Crystal	System	Method	Remark	Common logarithm of the net per-site reaction rate in s⁻¹ at 150 °C, competition from other reactions ignored	Common logarithm of the net per-site reaction rate in s⁻¹ at 250 °C, competition from other reactions ignored	Common logarithm of the net per-site reaction rate in s⁻¹ at 350 °C, competition from other reactions ignored
clean tungsten (110) surface	reaction Al(iBu)3 → C12H26Al* + H* (by C-H scission; Al(iBu)3 = triisobutylaluminium) at a full inhibitor layer of aniline (bound by aniline → C6H6N* + ½ H2; 2.7 per nm²), 1.48 nm² cell, gas at 10 Pa	transition-state theory on rev-vdW-DF2//r²SCAN+rVV10	not checked against measurements; assumes that the H is carried off; with estimated vibrations	-8.3	-7.5	-6.8
a-SiO2 with a surface OH coverage of 4.1 per nm²	reaction [C8H18O3P]* + Ru(tmm)(CO)3 → [C8H18O3P]Ru(tmm)(CO)2* + CO (Ru(tmm)(CO)3 = tricarbonyl(trimethylenemethane)ruthenium) at a full inhibitor layer of octylphosphonic acid (bound by OctPO3H2 + OH* → PC8H18O3* + H2O; 4.1 per nm²), 1.45 nm² cell, gas at 10 Pa	transition-state theory on r²SCAN+rVV10	not checked against measurements; from a constrained structure, not a true saddle; one patch of a glass that a learned potential made; the final products' energy is unknown; the slab has a lower form; with estimated vibrations	-47.7	-38.9	-32.9
(2×2)-O/Ru(0001) with 1/4 ML of O at hcp sites	reaction [C6H5N]* + Hf(NMe2)4 → NMe2* + [C6H5N]Hf(NMe2)3 (Hf(NMe2)4 = tetrakis(dimethylamido)hafnium) at a full inhibitor layer of aniline (bound by aniline → C6H6N* + ½ H2; 4.0 per nm²), less one molecule per cell,, 1.76 nm² cell, gas at 10 Pa	transition-state theory on r²SCAN+rVV10	not checked against measurements; the top may be a constrained point on the way into the layer; what leaves is a radical; with estimated vibrations	-19.3	-16.6	-14.8
clean TiN(100) surface	reaction [C6H6N]* + SiH3(NSi2H6) → NSi2H6* + [C6H6N]SiH3* at a full inhibitor layer of aniline (bound by aniline → C6H6N* + ½ H2; 4.5 per nm²), less one molecule per cell,, 1.78 nm² cell, gas at 10 Pa	transition-state theory on rev-vdW-DF2//r²SCAN+rVV10	not checked against measurements; an unconfirmed saddle; the product can fall back, so it assumes a further step that takes 1 s; with estimated vibrations	-16.9	-16.7	-16.6
clean copper (111) surface	reaction HfCp(OMe)3 → Hf(C5H5)(OMe)2* + OMe* (HfCp(OMe)3 = (cyclopentadienyl)trimethoxohafnium) at a full inhibitor layer of acetylacetone (enol) (bound by Hacac → C5H7O2* + ½ H2; 2.7 per nm²), less one molecule per cell,, 1.48 nm² cell, gas at 10 Pa	transition-state theory on r²SCAN+rVV10	not checked against measurements; a lower path may exist; the inhibitors move aside, over an unknown barrier; the product can fall back, so it assumes a further step that takes 1 s; with estimated vibrations	-12.2	-13.0	-13.5
hydroxylated monoclinic HfO2(-111), with 2.3 terminal OH and 2.3 bridging OH per nm²	reaction [C4H9S]* + HfCl4 → Cl* + [C4H9S]HfCl3* at a full inhibitor layer of butanethiol (bound by BuSH + OH* → C4H9S* + H2O; 3.8 per nm²), 1.31 nm² cell, gas at 10 Pa	transition-state theory on optB88-vdW//r²SCAN+rVV10	not checked against measurements; from a constrained structure, not a true saddle; in the adsorbed product the ligand only bridges to the surface; the product can fall back, so it assumes a further step that takes 1 s; the top may be a constrained point on the way into the layer; the top of the way in, as none of the reaction's own was located; with estimated vibrations	2.9	0.0	-2.3